Simulation summary

* reaction Cu(hfac)(vtms)(g) + 3 AlH3(N(CH3)3)(g) → CuAl2(s) + AlH2(hfac)(g) + vtms(g) + 3 N(CH3)3(g) + 7/2 H2(g), hfac: hexafluoroacetylacetonate, vtms: vinyltrimethylsilane, SiC5H12: ωB97M(2) with measured sublimation enthalpies and rev-vdW-DF2's formation energy of the solid (remark: the same calculation in ωB97M-V missed its lab check) reaction enthalpy at 298 K -0.76 eV
* the gas-phase dissociation SeHI → SeI + H: r²SCAN-D4//ωB97X-D3(BJ) (remark: not checked against measurements) D_0 2.85 eV